1. Zn6AlGa3O12 (Pm): HSE06 hybrid DFT (remark: doubtful: it includes the strain energy of another functional's geometry) ΔE_mix vs. R3m Zn3Ga2O6 and R3m Zn3Al2O6 14.62 meV/atom